Calculations on Ga migration by the vacancy mechanism in PtAl2 [Fm-3m] (on Al's site, paired with a vacancy of Al) with r2SCAN yield a Q_Bader(Ga), lowest-energy state of 0.53 e, a Ga magnetic moment in the lowest-energy configuration of 0 Bohr magnetons, a relaxation volume in the lowest-energy state of -5.2 Å3, a nearest gallium-platinum separation in the lowest-energy state of 2.56 Å and a nearest gallium-aluminum separation in the lowest-energy state of 2.94 Å.
Calculations on Ga migration by the vacancy mechanism in Ta2N [P-31m] (on Ta's site, paired with a vacancy of Ta) with r2SCAN yield a Q_Bader(Ga), lowest-energy state of 0.01 e, a Ga magnetic moment in the lowest-energy configuration of 0 Bohr magnetons, a relaxation volume in the lowest-energy state of -1.8 Å3, a nearest gallium-nitrogen separation in the lowest-energy state of 2.02 Å and a nearest gallium-tantalum separation in the lowest-energy state of 2.58 Å.
Calculations on a defect pair of sulfur replacing arsenic and silicon replacing gallium (SAs–SiGa) in zinc-blende GaAs (charge 0, atom: Ga with 1 S at 2.35 Å and 3 As at 2.43 to 2.45 Å, 2.3 Å from the defect) with r2SCAN yield a ground-state q_Bader(Ga) of 0.78 e and a Ga Bader charge variation ΔQ with respect to the perfect lattice of 0.11 e.
Calculations on rhenium replacing gallium (ReGa) in monoclinic Ga2O3 (+4 charge state, on the gallium site with 4 oxygen neighbors between 1.84 and 1.87 Å) with r2SCAN yield a mean Bader charge on 3 Ga atoms at 3.3 Å from the defect centre of 1.92 e, a mean Bader charge on 2 O atoms at 3.4 Å from the defect centre of -1.28 e and a q_Bader(Ga) for one atom 3.7 Å from the defect center of 1.99 e.
With r²SCAN on r²SCAN+rVV10 geometries, we obtain for a surface Ga atom (bonded to 3 N, and to C of the adsorbate; 0.1 Å above the adsorbate-free surface's top heavy atom) beside reacted AlMe2(OiPr) (split into C4H10AlO (on Ga and N) and CH3 (on Ga)) on bare GaN(10-10) surface (surface concentration Γ = 1.01 nm⁻²) (remark: other products may be lower) a Bader atomic charge q(Ga) in the electronic ground state of 1.50 e and a final-state partial charge on Ga from Bader analysis, including the charge of the core hole of 1.80 e.
Calculations on a Ga atom (in C2H6Ga; bonded to 2 C, and to 2 O of the surface) of the adsorbed product of the step GaMe3 → GaMe2* + Me* on bare wurtzite ZnO(10-10) (coverage 0.75 per nm²) with r²SCAN on r²SCAN+rVV10 geometries (remark: the product may have lower forms) yield a Bader atomic charge q(Ga) in the electronic ground state of 1.48 e, a final-state partial charge on Ga from Bader analysis, including the charge of the core hole of 1.78 e and a change in adsorbate Bader electron population from the ground state to the core-hole state (overestimates electron transfer) of 0.28.
Calculations on interstitial Ga in amorphous Ru46W28N26 (inserted into the largest voids, then relaxed, average over sites) with r2SCAN (remark: a learned potential made the glass) yield a Bader charge of Ga at its equilibrium site of 0.57 e, a QTAIM atomic volume of Ga at the equilibrium position of 12.2 Å3, a local moment on the Ga atom at its resting site of 0 Bohr magnetons and a distance from Ga to its nearest neighbor at rest of 2.17 Å.
With r2SCAN, we obtain for tellurium replacing antimony (TeSb) in zinc-blende GaSb (in the q = +1 charge state) a mean Bader charge on 4 Ga atoms at 2.8 Å from the defect centre of 0.37 e, a mean Bader charge on 9 Sb atoms at 4.3 Å from the defect centre of -0.31 e and a mean Bader charge on 2 Sb atoms at 4.4 Å from the defect centre of -0.31 e.
With r2SCAN, we obtain for vacancy-assisted gallium migration in cubic NbC [Fm-3m] (substituting for C, as a complex with a vacant C site) a Q_Bader(Ga), lowest-energy state of -0.79 e, a Ga magnetic moment in the lowest-energy configuration of 0 Bohr magnetons, a relaxation volume in the lowest-energy state of 11.0 Å3 and a nearest gallium-niobium separation in the lowest-energy state of 2.44 Å.
With r2SCAN, we obtain for interstitial Ga in amorphous Y2O3 (q = +1, average of the lowest-energy sites of the cells) (remark: a learned potential made the glass) a Bader effective charge of Ga, positive for electron loss of 0.66 e and a total spin moment of the cell of 0.0 Bohr magnetons.
Calculations on Ga migration by the interstitial mechanism in Ta4N3 [I4/mmm] (vacancy-ordered rock-salt structure) with r2SCAN yield a q_Bader(Ga) at the transition state of -0.69 e, a magnetic moment of Ga at the transition state of 0 Bohr magnetons, a transition-state relaxation volume of 18.9 Å3, a shortest Ga–Ta separation in the transition-state geometry of 2.22 Å and a shortest Ga–N separation in the transition-state geometry of 2.72 Å.
Calculations on interstitial Ga in amorphous Mo2C (inserted into the largest voids, then relaxed, average over sites) with r2SCAN (remark: a learned potential made the glass) yield a Bader charge of Ga at its equilibrium site of -0.01 e, a QTAIM atomic volume of Ga at the equilibrium position of 12.8 Å3, a local moment on the Ga atom at its resting site of 0 Bohr magnetons and a distance from Ga to its nearest neighbor at rest of 2.25 Å.
Calculations on one Ga atom on free-standing monolayer 1T-PtSe2 with two Se vacancies, one in each face and as close as they can be (where it lands) with r²SCAN+rVV10 yield a Bader effective charge of Ga, positive for electron loss of 0.82 e, an atomic moment of gallium by Hirshfeld analysis of 0.07 Bohr magnetons, a total spin moment of the cell of 1 Bohr magnetons and a r_min(Ga–Pt) of 2.36 Å.